Q: What does r2SCAN+rVV10 give for LaOSe (space group P-3m1, no. 164)?
A: The density is 5.72 g/cm³ and the cohesive energy is 5.89 eV/atom.